| compound | theory | d(C_ads–Cu_surf), shortest [Å] | largest C-H bond length inside the adsorbate [Å] | largest C-C bond length inside the adsorbate [Å] | length of the C–O bond in the adsorbed state [Å] |
|---|---|---|---|---|---|
| CHCHCHCCO adsorbed on Cu(111) | rev-vdW-DF2 | 1.96 | 1.11 | 1.45 | 1.18 |